DFT results

Na3Mg2H7 [I4/mmm]
functional: r2SCAN shifted to the HSE06 gap
ordinary index no at 589 nm (E ⊥ c): 1.79
refractive index along the c axis at 589 nm: 1.78

BiPO4 (bismuth orthophosphate) [Pmn21]
functional: r2SCAN shifted to the HSE06 gap
RI at 589 nm (along a): 2.01
refractive index along the b axis at 589 nm: 2.00
refractive index along the c axis at 589 nm: 2.01

Sr2Sb2O7 (strontium pyroantimonate) [Imma]
functional: r2SCAN shifted to the HSE06 gap
RI at 589 nm (along a): 1.90
refractive index along the b axis at 589 nm: 1.89
refractive index along the c axis at 589 nm: 1.91

PbBiO2At [I4mm]
functional: r2SCAN shifted to the HSE06 gap
ordinary index no at 589 nm (E ⊥ c): 3.04
refractive index along the c axis at 589 nm: 2.74